Computed values

With GGA-PBEsol, we obtain for GaAl3N4 (space group R-3m) (remark: without LO-TO splitting) a highest optical phonon frequency at Γ of 807 cm⁻¹. With r2SCAN+SOC, we obtain for KAlSeTe (space group I2$_{1}$2$_{1}$2$_{1}$) ([010] axis strained uniaxially by +1.2%) a theoretical minimum direct energy gap of 2.933 eV. Calculations on As2OSeS (space group P1) (-2.4% biaxial strain in the (010) plane) with LDA (remark: doubtful: it relaxed to a cell whose proportions differ from the given one's by over 8%) yield a volume per atom of 18 Å3/atom. With LDA, we obtain for HfNb$_{2}$Ru$_{3}$N$_{6}$ (space group P312) a ΔH$_{f}$ of -0.7 eV/atom. Calculations on PtAsS (space group Pmn2$_{1}$) with HSE (remark: doubtful: it includes the strain energy of another functional's geometry) yield a ΔH$_{f}$ of -0.4 eV/atom. Calculations on B$_{2}$AsSb (space group P$\bar{4}$m2) (+3% shear, axes [100] and [001]) with r²SCAN yield a theoretical minimum direct energy gap of 0.967 eV. With SOGGA, we obtain for LiCaRuGa$_{3}$ (space group R3m) an electronic density of states near the Fermi level (within about 0.4 eV) of 0.506 states/eV per atom and a ΔE$_{mix}$ vs. R$\bar{3}$m Ca$_{2}$RuGa$_{3}$ and R$\bar{3}$m Li$_{2}$RuGa$_{3}$ of -1.466 meV per atom. Calculations on ZrSn$_{2}$S$_{3}$Se$_{3}$ (space group P3m1) with HSE06+D3(BJ) yield a volume per atom of 23 Å3/atom.